We ran SG4 on rhombohedral Y₂InP (R3̄m, no. 166) and found that its average volume per atom is 25 Å³/atom.
When tetragonal ZrNi₂Cu (P4/mmm, no. 123) (using the TiNi₂Cu cell parameters) is calculated with PBEsol, the in-plane ρλ product is 12.54 10⁻¹⁶ Ω m² and the ρ_0λ along c is 24.32 10⁻¹⁶ Ω m².